DFT results

With r2SCAN+rVV10, we obtain for the VRh₃(100) [Pm3̄m]/Sr₂Ta₂O₇(010) [Cmcm] interface (remark: this method failed a lab check: work of separation) an ideal work of separation of 1.27 J/m². With r2SCAN+rVV10, we obtain for the Sr₂TiO₄(001) [I4/mmm]/Ba₂ZrO₄(001) [I4/mmm] interface an ideal work of separation of 0.587 J/m², a shortest film–substrate distance of 2.65 Å and an interfacial dipole of 0.00208 eV. With r2SCAN+rVV10, we obtain for the RbLaSe₂(0001) [R3̄m]/BaGeO₃(001) [P2₁2₁2₁] interface an ideal work of separation of 0.282 J/m², a shortest film–substrate distance of 2.75 Å and an interfacial dipole of -0.666 eV. With r2SCAN+rVV10, we obtain for the PdTe(0001) [P6₃/mmc]/Ba₂OTe(001) [P4/nmm] interface (remark: this method failed a lab check: work of separation) an ideal work of separation of 0.493 J/m². Calculations on P63/mmc Tb(0001) on Im-3m W(110) with r2SCAN+rVV10 yield an ideal work of separation of 3.62 J/m², a shortest film–substrate distance of 2.83 Å and a contact potential of -1.62 eV. Calculations on the ScB₂(101̄1) [P6/mmm]/Zr₅Si₃(101̄0) [P6₃/mcm] interface with r2SCAN+rVV10 yield an ideal work of separation of 3.60 J/m², a shortest film–substrate distance of 2.24 Å and a contact potential of 0.221 eV. With r2SCAN+rVV10, we obtain for Cr(110) on TaN-ended TaN(0001) (ε-TaN structure) an ideal work of separation of 3.56 J/m², a work of adhesion (capped at twice the metal surface energy) of 3.56 J/m², a contact angle of 82.2 ° and a vertical distance across the interface of 1.74 Å. With r2SCAN+rVV10, we obtain for the NbGe₂(0001) [P6₂22]/MoS₂(0001) [P6₃/mmc] interface (remark: this method failed a lab check: work of separation) an ideal work of separation of 0.690 J/m². With r2SCAN+rVV10, we obtain for the Ta₂C(0001) [P3̄m1]/LaGaO₃(110) [Pnma] interface (remark: this method failed a lab check: work of separation) an ideal work of separation of 2.73 J/m². With r2SCAN+rVV10, we obtain for the Mn₂Au(103) [I4/mmm]/W(110) [Im3̄m] interface an ideal work of separation of 4.78 J/m², a shortest film–substrate distance of 2.71 Å and a contact potential of -0.477 eV. With r2SCAN+rVV10, we obtain for the Ru₂Si(010) [Pnma]/Cu(100) [Fm3̄m] interface, lattice match 3 an ideal work of separation of 3.61 J/m², a shortest film–substrate distance of 2.28 Å and a contact potential of 0.255 eV. With r2SCAN+rVV10, we obtain for Fddd RuGa2(001) on Pnma BaBr2(001), fit 2 an ideal work of separation of 0.712 J/m², a shortest film–substrate distance of 2.70 Å and an interfacial dipole of 1.18 eV. With r2SCAN+rVV10, we obtain for the RbHoO₂(101̄4) [R3̄m]/SrIn₂O₄(101) [Pnma] interface, lattice match 2 an ideal work of separation of 1.40 J/m², a shortest film–substrate distance of 2.16 Å and an interfacial dipole of -2.91 eV. Calculations on the Zr₂InN(0001) [P6₃/mmc]/La₂Si₂O₇(011) [P2₁/c] interface with r2SCAN+rVV10 (remark: this method failed a lab check: work of separation) yield an ideal work of separation of 0.925 J/m². Calculations on the BaNb₇O₉(001) [P4/mmm]/Au(100) [Fm3̄m] interface with r2SCAN+rVV10 yield an ideal work of separation of 1.39 J/m², a shortest film–substrate distance of 2.79 Å and a contact potential of -2.38 eV. With r2SCAN+rVV10, we obtain for the GeSb₂Te₄(0001) [R3̄m]/ZnS(110) [F4̄3m] interface an ideal work of separation of 0.271 J/m², a shortest film–substrate distance of 3.24 Å and an interfacial dipole of -0.389 eV. With r2SCAN+rVV10, we obtain for C2/m CuAl(001) on I-42m Cu2CdGeTe4(001) (remark: this method failed a lab check: work of separation) an ideal work of separation of 1.26 J/m². Calculations on Im-3m Nb(110) on Pnma SnS(100) with r2SCAN+rVV10 (remark: this method failed a lab check: work of separation) yield an ideal work of separation of 2.68 J/m². Calculations on the TaNi₂(110) [I4/mmm]/SrZnF₄(001) [I4₁/a] interface with r2SCAN+rVV10 (remark: this method failed a lab check: work of separation) yield an ideal work of separation of 1.63 J/m². Calculations on Pnnm PtGe2(010) on Fm-3m Au(100) with r2SCAN+rVV10 yield an ideal work of separation of 2.27 J/m², a shortest film–substrate distance of 2.59 Å and a contact potential of -0.425 eV. Calculations on the InBi(102) [P4/nmm]/Pd(111) [Fm3̄m] interface with r2SCAN+rVV10 yield an ideal work of separation of 2.39 J/m², a shortest film–substrate distance of 2.57 Å and a contact potential of -1.17 eV. With r2SCAN+rVV10, we obtain for Fm-3m NdS(100) on Fm-3m TaN(100), fit 2 an ideal work of separation of 1.01 J/m², a shortest film–substrate distance of 2.63 Å and a contact potential of -0.842 eV. Calculations on the MgS(100) [Fm3̄m]/LiF(100) [Fm3̄m] interface with r2SCAN+rVV10 yield an ideal work of separation of 0.300 J/m², a shortest film–substrate distance of 2.13 Å and an interfacial dipole of 1.60 eV. With r2SCAN+rVV10, we obtain for the DyH₂(111) [Fm3̄m]/Nb₂GaC(0001) [P6₃/mmc] interface an ideal work of separation of 2.50 J/m², a shortest film–substrate distance of 1.99 Å and a contact potential of -1.77 eV.